Calculated properties

At the a test of r2SCAN's magnetic order (no splitting calculated) level, BaFe2OSe2 (space group Pmmn) shows a mean altermagnetic splitting in HSE06 of 0.000 eV.
At the a study of an altermagnet's splitting in HSE06 (with r2SCAN+U's k-mesh correction) level, orthorhombic HoFeO3 (remark: from a coarse k-mesh) shows a mean altermagnetic splitting in HSE06 of 0.019 eV.
According to a study of an altermagnet's splitting in HSE06 (with r2SCAN+U's k-mesh correction), CdFeVO5 (space group C2/c) has a mean altermagnetic splitting in HSE06 of 0.067 eV.
At the a test of r2SCAN+rVV10's magnetic order (no splitting calculated) level, AgHgNiCl6 (space group Pc) shows a mean altermagnetic splitting in HSE06 of 0.000 eV.
At the a test of r2SCAN+U's magnetic order (no splitting calculated) level, Ni5O8 (space group C2/c) shows a mean altermagnetic splitting in HSE06 of 0.000 eV.
At the a study of an altermagnet's splitting in HSE06 (with r2SCAN+U's k-mesh correction) level, PdF2-type CoF2 shows a mean altermagnetic splitting in HSE06 of 0.017 eV.
According to HSE06, Sr2CuO2F2 (space group Cmce) (remark: from a coarse k-mesh) has a mean altermagnetic splitting in HSE06 of 0.002 eV.
According to a study of an altermagnet's splitting in HSE06 (with r2SCAN+U's k-mesh correction), Cr2O(PO4) (space group C2/c) has a mean altermagnetic splitting in HSE06 of 0.040 eV.